{"formula": "CeCl6KLi2", "sg": "R3, #146", "xc": "r2SCAN+U", "distance to the next valence band of its spin [eV]": 1.87, "distance to the valence top of the other spin [eV]": 1.87}
{"formula": "NaNp5S8", "sg": "I-4, #82", "xc": "r2SCAN meta-GGA", "distance to the next valence band of its spin [eV]": 0.04}